Simulation summary

r2SCAN+rVV10 predicts that MeOH adsorbed on amorphous InGaZnO4 with 6.9 OH per nm² (coverage 0.86 per nm², intact) (remark: one small patch, and a learned potential made the glass; the surface is metastable, as it has a lower form; at best metastable, as a reacted form is lower in r2SCAN+rVV10) has a deformation energy of the surface of 0.33 eV, a deformation energy of the adsorbate of 0.04 eV, an interaction energy of the deformed adsorbate and surface of -1.40 eV, a nonlocal dispersion term of the adsorption energy of -0.23 eV, a zero-point energy change on adsorption of 0.07 eV and a highest harmonic wavenumber of the adsorbate of 3144 cm-1.
r2SCAN+rVV10 gives the reaction Si-O + HF → Si-F + H-O of one molecule with one Si-O bond in SiOₓ (amorphous, x = 1.75, cell formula Si40O70) (at one 1.63 Å bond picked for a low product, with the attacked Si bonded to 4 O, and the leaving O to 2 Si at an angle of 139° to the bond, with the molecule beside it, before it reacts) (remark: the glass is a bond-switching model) a Bader charge of the attacked Si of 3.26 e, a Bader charge of the leaving O of -1.63 e, a Bader charge of the molecule's F of -0.80 e and a Bader charge of the transferred H of 0.76 e.